Calculated properties

a shorted capacitor of polar (Pca21) Hf0.5Zr0.5O2 (001) between Ti-ended TiN(111) electrodes, 8 cation planes thick, ordered alloy, rock-salt TiN strained to fit the film, abrupt single-domain model, polarization counted from cubic fluorite, with 1/2 O removed for each outermost cation at its top interface, polarized toward the top interface; r2SCAN+rVV10 (remark: not checked against measurements; the film became distorted at an interface; the reference film became distorted at an interface; includes any change in the interface's reconstruction); uncorrected ΔE_red (stoichiometric → reduced interface, vs. O₂ at 0 K): 5.69 eV per O removed
a shorted capacitor of polar (Pca21) Hf0.5Zr0.5O2 (001) between Mo(110) electrodes, 8 cation planes thick, ordered alloy, bcc Mo strained to fit the film, abrupt single-domain model, polarization counted from cubic fluorite, with 1 O removed for each outermost cation at its top interface, polarized away from the top interface; PBEsol on r2SCAN+rVV10 geometries (remark: not checked against measurements; includes any change in the interface's reconstruction); uncorrected ΔE_red (stoichiometric → reduced interface, vs. O₂ at 0 K): 4.30 eV per O removed
short-circuited Ru(0001)/Pca2_1-Hf₀.₅Zr₀.₅O₂(111)/Ru(0001) heterostructure, 6 cation planes thick, ordered alloy, hcp Ru strained to fit the film, abrupt single-domain model, polarization counted from cubic fluorite, with 1/4 O removed for each outermost cation at its top interface, polarized toward the top interface; RPBE on r2SCAN+rVV10 geometries (remark: not checked against measurements; includes any change in the interface's reconstruction); uncorrected ΔE_red (stoichiometric → reduced interface, vs. O₂ at 0 K): 3.33 eV per O removed
a shorted capacitor of polar (Pca21) Hf0.5Zr0.5O2 (001) between Si-ended CoSi2(001) electrodes, 8 cation planes thick, ordered alloy, fluorite-type CoSi2 strained to fit the film, abrupt single-domain model, polarization counted from cubic fluorite, with 1 O removed for each outermost cation at its top interface, polarized toward the top interface; r2SCAN+rVV10 (remark: not checked against measurements; the electrode is strained by up to 5.1%; includes any change in the interface's reconstruction); uncorrected ΔE_red (stoichiometric → reduced interface, vs. O₂ at 0 K): 4.78 eV per O removed